With r²SCAN, we obtain for CaMnF$_{6}$ (Fm$\bar{3}$m) a net magnetic moment μ of 0.4 μ_B/atom.
Calculations on Mn$_{2}$SnSe$_{4}$ (I$\bar{4}$2m) with DD-r2SCANH yield a net magnetic moment μ of 0.0 μ_B/atom.
With vdW-DF-cx, we obtain for Mn$_{2}$NiIn$_{3}$ (P4/mmm) a net magnetic moment μ of 1.0 μ_B/atom.
With LDA, we obtain for bcc Fe (uniaxial [111] strain of -0.8%) a net magnetic moment μ of 2.0 μ_B/atom. In the lab, unstrained Fe (bcc, Im-3m) shows a saturation moment per atom of 2.2 μB.
With PBEsol, we obtain for MnFeNi4Ga2 (P4/mmm) (+2% uniaxial strain along [001]) a net magnetic moment μ of 0.9 μ_B/atom.
Calculations on tetragonal rutile VO$_{2}$ (under +3.38% shear between [110] and [001]) with AM05 yield a net magnetic moment μ of 0.3 μ_B/atom.
With rMS-RPBEl, we obtain for Mn$_{7}$Ga (I4/mmm) a net magnetic moment μ of 1.0 μ_B/atom.
Calculations on IrNO$_{2}$F$_{6}$ (Cmmm) with HSE06+D3 yield a net magnetic moment μ of 0.2 μ_B/atom.
Calculations on Ta$_{3}$W$_{2}$Co (Cmmm) (cell parameters taken from Ta$_{3}$W$_{2}$Mo) with PBEsol yield a net magnetic moment μ of 0.2 μ_B/atom.
With HSE06+D3(BJ), we obtain for CuSiO3 (Pmma) (-2.4% biaxial strain in the (001) plane) (remark: not the ground state) a net magnetic moment μ of 0.2 μ_B/atom.
With r²SCAN, we obtain for NiAg (Pmma) (spins antiparallel between neighbouring (010) planes) a net magnetic moment μ of 0.0 μ_B/atom.
With LDA, we obtain for Co$_{3}$Ga (Cmcm) (cell parameters taken from Co$_{3}$Si) a net magnetic moment μ of 0.8 μ_B/atom.
Calculations on Co$_{4}$ZnSi$_{3}$ (R3) ((0001) biaxial strain, ε = -1.6%) with PBEsol yield a net magnetic moment μ of 0.2 μ_B/atom.
Calculations on L12 PtCo$_{3}$ ((110) biaxial strain, ε = -2.4%) with r²SCAN yield a net magnetic moment μ of 1.5 μ_B/atom.
With SOGGA11, we obtain for Ba$_{3}$V$_{2}$O$_{7}$ (I4/mmm) a net magnetic moment μ of 0.0 μ_B/atom.
With r2SCAN+SOC, we obtain for PuNi$_{2}$Si$_{2}$ (I4/mmm) a net magnetic moment μ of 0.0 μ_B/atom.